Computed values

Calculations on Y,Mo co-doped antipolar orthorhombic Pbca HfO2 with 6.25% Y and 3.12% Mo on the cation sites (stress-free, one quasi-random Hf29Y2MoO64 cell) with r2SCAN+rVV10 yield a volume per cation site of 33.13 Å³.
With optB88-vdW//rev-vdW-DF2, we obtain for the reaction Si3H8* → SiH3SiH2SiH2* + H* on Ni-terminated δ-Ni2Si(100) (axes b < a < c) precovered with 5.7 CO per nm² (1.05 nm² cell) (remark: the same calculation in rev-vdW-DF2 missed its lab check on clean surfaces' barriers; the layer rearranges into a higher form than its reference, and a lower one may exist) a reverse activation barrier from the separately adsorbed products of 0.38 eV, an energy of the transition state relative to the gas-phase reactant of -1.40 eV and an energy of the transition state less that on the clean surface, both relative to the gas of 1.78 eV.
With r2SCAN on HSE06 geometries, we obtain for the H_i–Sc_Hf center in HZO (HfZrO4) [Pc, no. 7] (polar orthorhombic phase, Hf and Zr in alternate (001) planes, charge +1, spin 1/2, about C1 symmetry) a net spin on all the H atoms of 0.00 electrons, a net spin on all the Hf atoms of -0.01 electrons, a net spin on all the O atoms of 1.04 electrons, a net spin on all the Sc atoms of -0.01 electrons and a net spin on all the Zr atoms of -0.02 electrons.
With LAK on r2SCAN geometries, we obtain for a Ga atom (bonded to 5 O at 1.90 to 2.05 Å) in amorphous GaZnO_x (Ga/Zn = 1/1) (defect-free, quenched sample 4) (remark: such values missed their lab check; a learned potential made the glass) a quadrupole coupling C_Q of ⁷¹Ga of 9.8 MHz.
With r2SCAN+rVV10, we obtain for GaMe3 adsorbed on GaN(10-10), with one NH2 on each top Ga and one H on each top N (coverage 1.01 per nm², intact) a shortest bond from adsorbate Ga to surface N of 2.12 Å and a largest change in Ga-C bond length on adsorption of 0.043 Å.
Calculations on a surface Hf atom (bonded to 4 F and 4 O; 2.2 Å below the adsorbate-free surface's top heavy atom) beside intact adsorbed dicobalt hexacarbonyl tert-butylacetylene on HfO2(-111) (monoclinic, fluorinated, F coverage 18.3 nm⁻²) (coverage 0.76 per nm²) with r2SCAN on r2SCAN+rVV10 geometries (remark: the surface is metastable, as it has a lower form; a bond of the surface opens; less sure, as electrons probably drifted into a level that the hole pulls down) yield a Bader charge of Hf (with the core hole, counting its charge) of 2.87 e.
Calculations on the Li_i–Ga_Si center in alpha-quartz silicon dioxide (charge -1, spin 1/2, about C1 symmetry) with r2SCAN on HSE06 geometries (remark: this charge is never the stable one) yield a net spin on all the Ga atoms of 0.46 electrons, a net spin on all the Li atoms of 0.01 electrons, a net spin on all the O atoms of 0.49 electrons and a net spin on all the Si atoms of 0.04 electrons.
Calculations on the gas-phase abstraction Ni(EtCp)2 + CH3 → Ni(cyclo[C(CHCH3)CHCHCHCH])(EtCp) + CH4 with transition-state theory with Eckart tunneling on PBE0-D3(BJ)//ωB97X-D3(BJ) (remark: not checked against measurements; spin-contaminated; part of the path wasn't followed, so the barrier may be higher) yield a log10 of the rate constant in cm³ molecule⁻¹ s⁻¹ (100 °C, high-pressure limit) of -14.9, a log10 of the rate constant in cm³ molecule⁻¹ s⁻¹ (200 °C, high-pressure limit) of -14.6, a log10 of the rate constant in cm³ molecule⁻¹ s⁻¹ (300 °C, high-pressure limit) of -14.4 and a log10 of the rate constant in cm³ molecule⁻¹ s⁻¹ (400 °C, high-pressure limit) of -14.2.
With optB88-vdW//rev-vdW-DF2, we obtain for loss of the ethylcyclopentadienyl ligand from adsorbed Al(CH3CH(CH2)CH3)2(EtCp), giving Al(CH3CH(CH2)CH3)2* and EtCp*, on Al-terminated NiAl(100) (remark: this method puts whole depositions too far uphill; a bond is so stretched that an adsorbate may be little more than its pieces; an adsorbate's ring lies on the surface, and has nearly left its metal) a reaction energy (each species adsorbed separately) of -0.80 eV.
With optB88-vdW//rev-vdW-DF2, we obtain for the SiHCl3* → SiHCl2* + Cl* step on a RhSi(011) surface (MnP type, b < a < c) terminated by Si and precovered with 12.6 Si atoms per nm² (1.58 nm² cell) (remark: not checked against measurements; the surface itself rearranges; the search may have missed a lower arrangement of the layer) a reaction energy (each species adsorbed separately) of -0.91 eV.
With HSE, we obtain for substitutional C on the Si site with added F near the SiO2/4H-SiC{0001} interface (3.2 Å into the 4H-SiC from interface 1, the Si face, (0001), of 4H-SiC against SiO2) (remark: one site in one model; its depth differs with its charge; not checked against measurements) a binding energy (positive if bound) relative to a free F atom (charge +1 before and after) of 2.83 eV, a binding energy (positive if bound) relative to a free F atom (charge 0 before and after) of 0.71 eV, a binding energy (positive if bound) relative to a free F atom (charge -1 before and after) of 1.47 eV, a binding energy (positive if bound) relative to a free F atom (Fermi level at mid-gap of 4H-SiC) of 0.92 eV and a binding energy (positive if bound) relative to a free F atom (Fermi level at the CBM of 4H-SiC) of 1.21 eV.
Calculations on W on In's site next to a vacancy of In in bixbyite In2O3 [Ia-3] (charge +1, spin 1/2, on the In site with 6 O at a mean 2.18 Å and the In site with 6 O at a mean 2.19 Å, about C1 symmetry, nucleus: In with 6 O at 2.11 to 2.22 Å, 2.16 Å from the atom with the most spin) with HSE (remark: this charge is never the stable one; the isotropic part lacks core polarization) yield a principal ¹¹⁵In hyperfine value (smallest in size) of -120 MHz, a principal ¹¹⁵In hyperfine value (middle in size) of -123 MHz and a principal ¹¹⁵In hyperfine value (largest in size) of -128 MHz.